formula & system & functional & remark & result \\
\hline
a-SiO$_2$ slab with 4.1 surface OH per nm² & reaction O-H* + MoOCl4 → O-MoOCl3* + HCl at a full inhibitor layer of trimethoxy(propyl)silane (bound by Si(nPr)(OMe)3 + H* → SiC5H13O2* + CH4O; 2.8 per nm²), less one molecule per cell,, cell footprint 1.45 nm² & optB88-vdW//r2SCAN+rVV10 & not checked against measurements; one patch of a glass that a learned potential made; the slab has a lower form & TS energy relative to separated reactants -0.37 eV; activation energy from the adsorbed state 0.86 eV; transition-state destabilization by the inhibitor (positive if raised), inhibited minus uninhibited surface at their respective best sites 0.05 eV; reaction energy to the adsorbed products, relative to the separated reactants -0.71 eV; ΔE, separated reactants → separated products 0.02 eV \\
clean Ru(0001) surface & reaction [C3H7O]* + HfCp(NMe2)3 → NMe2* + [C3H7O]Hf(C5H5)(NMe2)2 (HfCp(NMe2)3 = (cyclopentadienyl)tris(dimethylamido)hafnium) at a full inhibitor layer of isopropanol (bound by iPrOH → C3H7O* + ½ H2; 3.8 per nm²), cell footprint 1.57 nm² & optB88-vdW//r2SCAN+rVV10 & not checked against measurements; an unconfirmed saddle & TS energy relative to separated reactants 0.95 eV; activation energy from the adsorbed state 1.77 eV \\
amorphous Al2O3 with 7.2 OH per nm² & reaction O-H* + WF6 → O-WF5* + HF at a full inhibitor layer of acetic acid (bound by AcOH + OH* → C2H3O2* + H2O; 5.4 per nm²), less one molecule per cell,, 1.11 nm² cell & rev-vdW-DF2//r2SCAN+rVV10 & not checked against measurements; one patch of a glass that a learned potential made; the reference layer relaxed to a lower form; the slab has a lower form & TS energy relative to separated reactants 1.33 eV; activation energy from the adsorbed state 1.70 eV; transition-state destabilization by the inhibitor (positive if raised), inhibited minus uninhibited surface at their respective best sites 1.80 eV; reaction energy to the adsorbed products, relative to the separated reactants 0.88 eV; ΔE, separated reactants → separated products 0.54 eV \\
clean W(110) surface & reaction [C5H7O2]* + MoCl5 → Cl* + [C5H7O2]MoCl4* at a full inhibitor layer of acetylacetone (enol) (bound by Hacac → C5H7O2* + ½ H2; 2.7 per nm²), cell footprint 1.48 nm² & r2SCAN+rVV10 & not checked against measurements; a lower path may exist; the top may be a constrained point on the way into the layer & TS energy relative to separated reactants -0.98 eV \\
bare (100) face of TiN & reaction [C4H9O3P]H* + RuCp2 → [C4H9O3P]Ru(C5H5)* + CpH (RuCp2 = bis(cyclopentadienyl)ruthenium) at a full inhibitor layer of butylphosphonic acid (bound by BuPO3H2 → PC4H10O3* + ½ H2; 5.6 per nm²), less one molecule per cell,, cell footprint 1.78 nm² & rev-vdW-DF2//r2SCAN+rVV10 & not checked against measurements & TS energy relative to separated reactants 2.39 eV; activation energy from the adsorbed state 2.94 eV; reaction energy to the adsorbed products, relative to the separated reactants 2.50 eV; ΔE, separated reactants → separated products 2.41 eV \\
clean Cu(111) surface & reaction C5H7O2* + NH3 → Hacac + NH2* at a full inhibitor layer of acetylacetone (enol) (bound by Hacac → C5H7O2* + ½ H2; 2.7 per nm²), cell footprint 1.48 nm² & rev-vdW-DF2//r2SCAN+rVV10 & r2SCAN+rVV10 missed its lab check on layers' densities and losses; other bonds change too & TS energy relative to separated reactants 0.28 eV; reaction energy to the adsorbed products, relative to the separated reactants 0.13 eV; ΔE, separated reactants → separated products 0.57 eV; gaseous product desorption energy 0.44 eV \\
amorphous Si$_3$N$_4$ surface with 4.3 NH$_2$ nm⁻² and 4.3 NH nm⁻² & reaction Ru(dmbd)(CO)3 → RuC9H10O3(NH2)* (in which the surface's Si-N bond parts, with what it took from the surface in brackets; Ru(dmbd)(CO)3 = tricarbonyl(2,3-dimethylbutadiene)ruthenium) at a full inhibitor layer of acetic acid (bound by AcOH + NH2* → C2H3O2* + NH3; 4.3 per nm²), less one molecule per cell,, cell footprint 1.16 nm² & r2SCAN+rVV10 & not checked against measurements; an unconfirmed saddle; its edge-sharing tetrahedra may be unusually reactive; one patch of a glass that a learned potential made; the slab has a lower form & TS energy relative to separated reactants 0.89 eV; activation energy from the adsorbed state 1.67 eV; transition-state destabilization by the inhibitor (positive if raised), inhibited minus uninhibited surface at their respective best sites -0.11 eV \\
amorphous HfO$_2$ with an areal OH density of 6.7 groups/nm² & reaction O-H* + Ta(NMe2)5 → O-Ta(NMe2)4* + HNMe2 (first ligand exchange), cell cross-section 1.19 nm² parallel to the surface & ωB97M-V//r2SCAN+rVV10 & r2SCAN+rVV10 missed its lab check on barriers; a barrierless path may exist; one patch of a glass that a learned potential made & transition state energy with respect to the isolated reactants -1.16 eV; energy barrier of the reverse surface reaction, from adsorbed products 0.76 eV; energetic span δE, max(E$_j$ − E$_i$) with state j after state i, desorption included 0.40 eV \\
AlN in the amorphous state & reaction Al-N + H2 → Al-H + H-N of one molecule with one Al-N bond, one 2.04 Å bond, chosen for its low-lying saddle point, between the attacked Al (bonded to 4 N) and the leaving N (bonded to 4 Al, at 87°, 114° and 116° to the bond) & rev-vdW-DF2 on r2SCAN+rVV10 geometries & barely checked against measurements; a learned potential made the glass; probably about 0.2 eV too low, to judge by coupled cluster on molecules; the search is unsure in glasses with a metal & transition-state energy relative to the gas-phase molecule and pristine glass 0.84 eV; reaction barrier measured from the molecule's most stable state beside the bond 0.40 eV \\
bare Mo(110) & reaction AlEt3 → AlEt2* + Et* (AlEt3 = triethylaluminium) at a full inhibitor layer of aniline (bound by aniline → C6H6N* + ½ H2; 2.6 per nm²), 1.54 nm² cell & optB88-vdW//r2SCAN+rVV10 & not checked against measurements; from a constrained structure, not a true saddle; the inhibitors move aside, over an unknown barrier; the true top may be higher & TS energy relative to separated reactants 2.02 eV; activation energy from the adsorbed state 3.16 eV; transition-state destabilization by the inhibitor (positive if raised), inhibited minus uninhibited surface at their respective best sites 4.09 eV \\
amorphous SiO2 with one OH group to six Si (modelled as Si36O75H6) & reaction Si-O + H2 → Si-H + H-O of one molecule with one Si-O bond, at one 1.62 Å bond picked as typical, with the attacked Si bonded to 4 O, and the leaving O to 2 Si at an angle of 131° to the bond & PBE0-D3(BJ) on r2SCAN+rVV10 geometries & barely checked against measurements; the glass is a bond-switching model; probably about 0.2 eV too low, to judge by coupled cluster on molecules & transition-state energy relative to the gas-phase molecule and pristine glass 2.58 eV; reaction barrier measured from the molecule's most stable state beside the bond 2.18 eV \\